First-principles data

r2SCAN predicts that Sc3Rh5B2 (P4/mbm, No. 127) has a ρλ figure of merit along the worst transport axis of 27.9 ×10⁻¹⁶ Ω m². r2SCAN predicts that Zr2PtGa2 (C2/m, No. 12) has a ρλ figure of merit along the worst transport axis of 23.6 ×10⁻¹⁶ Ω m². r2SCAN gives Y2ScCu2 (P4/mbm, No. 127) a ρλ figure of merit along the worst transport axis of 25.0 ×10⁻¹⁶ Ω m² and a spin polarisation of the current of -1 %. r2SCAN gives Y3Cu2Al9 (Immm) a ρλ figure of merit along the worst transport axis of 42.1 ×10⁻¹⁶ Ω m². r2SCAN gives FeCo2RhN (P4/mmm) a ρλ figure of merit along the worst transport axis of 13.5 ×10⁻¹⁶ Ω m² and a spin polarisation of the current of -10 %. r2SCAN gives Mg2Hf4Zr (Cmmm, No. 65) a ρλ figure of merit along the worst transport axis of 33.1 ×10⁻¹⁶ Ω m². r2SCAN gives CaPd2F11 (I4/mcm, No. 140) a ρλ figure of merit along the worst transport axis of 123 ×10⁻¹⁶ Ω m² and a spin polarisation of the current of -99 %. r2SCAN predicts that Co2PdPt6 (C2/m, No. 12) has a ρλ figure of merit along the worst transport axis of 12.5 ×10⁻¹⁶ Ω m² and a spin polarisation of the current of 9 %. r2SCAN gives Ca5AgGa2 (I4/mcm, No. 140) a ρλ figure of merit along the worst transport axis of 32.2 ×10⁻¹⁶ Ω m². r2SCAN+U predicts that Cu6RhF12 (R-3, No. 148) has a ρλ figure of merit along the worst transport axis of 264 ×10⁻¹⁶ Ω m² and a spin polarisation of the current of -100 %. r2SCAN predicts that Ga3Al11 (Immm) has a ρλ figure of merit along the worst transport axis of 13.1 ×10⁻¹⁶ Ω m². r2SCAN gives LaRhAg2 (I4/mmm, No. 139) a ρλ figure of merit along the worst transport axis of 26.5 ×10⁻¹⁶ Ω m². r2SCAN gives Zr5Mn4Pt (P4/mmm, No. 123) a ρλ figure of merit along the worst transport axis of 61.4 ×10⁻¹⁶ Ω m². r2SCAN gives Ta3Mn2 (P4/mmm) a ρλ figure of merit along the worst transport axis of 27.9 ×10⁻¹⁶ Ω m². r2SCAN predicts that SrSc5In3 (P6_3/mcm, No. 193) has a ρλ figure of merit along the worst transport axis of 45.8 ×10⁻¹⁶ Ω m² and a spin polarisation of the current of 10 %. r2SCAN gives Nb3VSn2C2 (P3m1, No. 156) a ρλ figure of merit along the worst transport axis of 21.6 ×10⁻¹⁶ Ω m².